Simulation summary

## slab model of the antipolar orthorhombic Pbca HfO2 (100) surface (free-standing, 12 cation layers), indexed on a 10.0 × 5.2 × 5.0 Å cell, bare
r2SCAN+rVV10 results
remark: this method missed its lab check
relative change in interlayer spacing from the bulk value for cation layers 1 and 2 (layer 1 at the surface, mean of the two faces): -2.3 %
relative change in interlayer spacing from the bulk value for cation layers 2 and 3 (layer 1 at the surface, mean of the two faces): 0.1 %
relative change in interlayer spacing from the bulk value for cation layers 3 and 4 (layer 1 at the surface, mean of the two faces): -0.2 %
relative change in interlayer spacing from the bulk value for cation layers 4 and 5 (layer 1 at the surface, mean of the two faces): 0.0 %
relative change in interlayer spacing from the bulk value for cation layers 5 and 6 (layer 1 at the surface, mean of the two faces): -0.1 %
relative change in interlayer spacing from the bulk value for cation layers 6 and 7 (layer 1 at the surface, mean of the two faces): 0.0 %

## a free-standing (101) film of 8 cation layers cut from polar orthorhombic (Pca21) Hf0.5Zr0.5O2, polar axis c, Hf and Zr in alternate planes, at -1.5% biaxial strain, with 1 × (OH⁻ added on the positive face and H⁺ added on the negative face) per 36 Å² cell
r2SCAN+rVV10 results
remark: not checked against measurements
bulk-referenced out-of-plane strain between cation planes 1 and 2 (labeled from the face with positive bound polarization charge): -8.7 %
bulk-referenced out-of-plane strain between cation planes 2 and 3 (labeled from the face with positive bound polarization charge): -0.1 %
bulk-referenced out-of-plane strain between cation planes 3 and 4 (labeled from the face with positive bound polarization charge): 0.0 %
bulk-referenced out-of-plane strain between cation planes 4 and 5 (labeled from the face with positive bound polarization charge): 0.2 %
bulk-referenced out-of-plane strain between cation planes 5 and 6 (labeled from the face with positive bound polarization charge): -1.7 %
bulk-referenced out-of-plane strain between cation planes 6 and 7 (labeled from the face with positive bound polarization charge): 4.3 %